Q: What does r²SCAN give for SrNiZnGa in R3m?
A: The shear modulus is 28.0 GPa, the Young modulus is 73.0 GPa, the Poisson ratio (ν) is 0.30, the mass per unit volume is 5.57 g/cm³, the bulk modulus under hydrostatic loading is 59.1 GPa and the universal elastic anisotropy (A_U) is 2.7.

Task: estimate the r²SCAN+rVV10 result for C10H11BrO in P21.
Answer: shear modulus 6.9 GPa, Young modulus 17.2 GPa, Poisson ratio (ν) 0.24, mass per unit volume 1.74 g/cm³, bulk modulus under hydrostatic loading 10.9 GPa and universal elastic anisotropy (A_U) 0.88